First-principles data

Compound, Space group, Functional, Result
V5MgO10, "P1, #1", r²SCAN+U, elastic stiffness constant C44 95.4 GPa; elastic stiffness constant C55 76.1 GPa; elastic stiffness constant C66 43.9 GPa; elastic stiffness constant C14 8.5 GPa; elastic stiffness constant C15 2.6 GPa; elastic stiffness constant C16 -11.4 GPa
PtHf6Se2, "P-62m, #189", r2SCAN, elastic stiffness constant C11 216 GPa; elastic stiffness constant C12 93.9 GPa; elastic stiffness constant C13 110 GPa; elastic stiffness constant C33 206 GPa; elastic stiffness constant C44 71.8 GPa
Ca3Pt7Si4, C2/m, r2SCAN, elastic stiffness constant C44 64.1 GPa; elastic stiffness constant C55 64.3 GPa; elastic stiffness constant C66 74.0 GPa; elastic stiffness constant C15 -1.3 GPa; elastic stiffness constant C25 11.0 GPa; elastic stiffness constant C35 19.8 GPa
monoclinic CoAs2, -, r2SCAN, elastic stiffness constant C11 296 GPa; elastic stiffness constant C12 54.4 GPa; elastic stiffness constant C13 74.1 GPa; elastic stiffness constant C22 344 GPa; elastic stiffness constant C23 53.2 GPa; elastic stiffness constant C33 284 GPa
PtCo3, "I4/mmm, #139", r2SCAN, elastic stiffness constant C11 255 GPa; elastic stiffness constant C12 191 GPa; elastic stiffness constant C13 173 GPa; elastic stiffness constant C33 296 GPa; elastic stiffness constant C44 123 GPa; elastic stiffness constant C66 160 GPa
As2OS2, "P-1, #2", r²SCAN+rVV10, elastic stiffness constant C45 -8.5 GPa; elastic stiffness constant C46 3.2 GPa; elastic stiffness constant C56 -3.3 GPa
Nb3TaTi2, "P-1, #2", r2SCAN, elastic stiffness constant C24 9.0 GPa; elastic stiffness constant C25 -10.0 GPa; elastic stiffness constant C26 3.3 GPa; elastic stiffness constant C34 -8.8 GPa; elastic stiffness constant C35 6.6 GPa; elastic stiffness constant C36 6.6 GPa
ZnBeSi2As4, "I-4, #82", r2SCAN, elastic stiffness constant C11 133 GPa; elastic stiffness constant C12 52.1 GPa; elastic stiffness constant C13 54.4 GPa; elastic stiffness constant C33 134 GPa; elastic stiffness constant C44 70.0 GPa; elastic stiffness constant C66 68.2 GPa
C12H24N2O2, "P2_1/c, #14", r²SCAN+rVV10, elastic stiffness constant C44 7.4 GPa; elastic stiffness constant C55 20.3 GPa; elastic stiffness constant C66 3.4 GPa; elastic stiffness constant C15 -9.1 GPa; elastic stiffness constant C25 4.6 GPa; elastic stiffness constant C35 -1.5 GPa
C24H26N4, "P-1, #2", r²SCAN+rVV10, elastic stiffness constant C45 0.8 GPa; elastic stiffness constant C46 -2.9 GPa; elastic stiffness constant C56 -0.7 GPa
In3Zr7, "C2/m, #12", r2SCAN, elastic stiffness constant C11 164 GPa; elastic stiffness constant C12 75.7 GPa; elastic stiffness constant C13 51.2 GPa; elastic stiffness constant C22 130 GPa; elastic stiffness constant C23 87.0 GPa; elastic stiffness constant C33 157 GPa
Pt6Ni2Co, "Fmmm, #69", r2SCAN, elastic stiffness constant C44 118 GPa; elastic stiffness constant C55 140 GPa; elastic stiffness constant C66 117 GPa
PtSr6Ba8, "R-3, #148", r2SCAN, elastic stiffness constant C15 3.0 GPa
Tl3KRb4Cl8, "R-3m, #166", r²SCAN+rVV10, elastic stiffness constant C11 32.3 GPa; elastic stiffness constant C12 12.7 GPa; elastic stiffness constant C13 18.7 GPa; elastic stiffness constant C33 25.6 GPa; elastic stiffness constant C44 16.0 GPa; elastic stiffness constant C14 -8.7 GPa
C6H6LaNO8S, "P-1, #2", r²SCAN+rVV10, elastic stiffness constant C24 0.6 GPa; elastic stiffness constant C25 2.8 GPa; elastic stiffness constant C26 -3.1 GPa; elastic stiffness constant C34 -1.8 GPa; elastic stiffness constant C35 19.8 GPa; elastic stiffness constant C36 -0.7 GPa
TiPtF6, "C2/m, #12", r²SCAN+rVV10, elastic stiffness constant C44 32.7 GPa; elastic stiffness constant C55 16.9 GPa; elastic stiffness constant C66 17.8 GPa; elastic stiffness constant C15 -4.0 GPa; elastic stiffness constant C25 -14.4 GPa; elastic stiffness constant C35 -6.9 GPa